Simulation summary

We ran r2SCAN+rVV10 on a charge-neutral 180° DW in monolayer SnS-type GeS (at -2% strain along the armchair axis with the other axis held, started between two rows, two walls per 10 cells) (remark: not checked against measurements; the wall may be at a saddle, and functionals differ widely) and found that its domain wall energy (negative if stripe domains are favored) is 176.63 meV/Å, its wall width from the steepest gradient between rows is 2.1 Å and its polar displacement ratio u<sub>max</sub>/u<sub>0</sub> (peak between walls over uniform layer) is 1.04. We ran DFT (PBEsol) on an uncharged 180° domain wall in an SnS-type monolayer of Pb2STe (Pb and S above, Pb and Te below) (started on a row with a lower metal, two walls per 6 cells) (remark: not checked against measurements; the wall may be at a saddle, and functionals differ widely) and found that its domain wall energy (negative if stripe domains are favored) is 15.00 meV/Å and its polar displacement ratio u<sub>max</sub>/u<sub>0</sub> (peak between walls over uniform layer) is 1.01. We ran DFT (PBEsol) on an uncharged 180° domain wall in an SnS-type monolayer of Sn2SSe (Sn and S above, Sn and Se below) (initialized with the wall between two rows, supercell of 6 cells with two walls) (remark: not checked against measurements; the wall may be at a saddle, and functionals differ widely) and found that its domain wall energy (negative if stripe domains are favored) is 9.08 meV/Å and its polar displacement ratio u<sub>max</sub>/u<sub>0</sub> (peak between walls over uniform layer) is 0.68. When an uncharged 180° domain wall in a CuInP2S6-type monolayer of CuGaP2S6 (started between two rows of mobile ions, two walls per 2 cells) is calculated with DFT (PBEsol) (remark: not checked against measurements; the wall may be at a saddle, and functionals differ widely), the domain wall energy (negative if stripe domains are favored) is -7.85 meV/Å and the polar displacement ratio u<sub>max</sub>/u<sub>0</sub> (peak between walls over uniform layer) is 1.02. We ran DFT (LDA) on an uncharged 180° domain wall in an SnS-type monolayer of Sn2SeTe (Sn and Se above, Sn and Te below) (started between two rows, two walls per 10 cells) (remark: not checked against measurements; the walls overlap; the wall may be at a saddle, and functionals differ widely) and found that its domain wall energy (negative if stripe domains are favored) is 8.82 meV/Å and its polar displacement ratio u<sub>max</sub>/u<sub>0</sub> (peak between walls over uniform layer) is 0.89. We ran DFT (LDA) on an uncharged 180° domain wall in an SnS-type monolayer of Ge2SSe (Ge and S above, Ge and Se below) (started on a row with a lower metal, two walls per 10 cells) (remark: not checked against measurements; the wall may be at a saddle, and functionals differ widely) and found that its domain wall energy (negative if stripe domains are favored) is 46.08 meV/Å, its wall width from the steepest gradient between rows is 6.6 Å and its polar displacement ratio u<sub>max</sub>/u<sub>0</sub> (peak between walls over uniform layer) is 0.97. When a charge-neutral 180° DW in monolayer SnS-type GeSe (at +4% strain along the armchair axis with the other axis held, started between two rows, two walls per 10 cells) is calculated with r2SCAN+rVV10 (remark: not checked against measurements; the wall may be at a saddle, and functionals differ widely), the domain wall energy (negative if stripe domains are favored) is 160.40 meV/Å, the wall width from the steepest gradient between rows is 4.2 Å and the polar displacement ratio u<sub>max</sub>/u<sub>0</sub> (peak between walls over uniform layer) is 1.03.